Calculated properties

Ba2Au4GeSi3 (P-4m2); DFT-r2SCAN; Fermi-level DOS including spin-orbit effects: 0.44 per eV per atom
SrIr2P2 (C2/c); DFT-r2SCAN; Fermi-level DOS including spin-orbit effects: 0.25 per eV per atom